Simulation summary

[TM] YPdTl (space group P31m), neutral Pd-on-Tl antisite, 27-atom cell, from the pure elements (remark: doubtful: it includes the strain energy of another functional's geometry): formation energy E_f = 0.13 eV